{"formula": "V_O+NH defect near the interface of orthorhombic-phase HfO2(100) on amorphous SiO2", "case": "located 0.7 Å inside the orthorhombic HfO2 layer from interface 1", "xc": "DFT-r2SCAN", "remark": "one site in one model; a metastable level in HSE06; the same calculation in HSE06 missed its lab check", "ε(+1/0) − E_VBM (orthorhombic HfO2) [eV]": 1.31}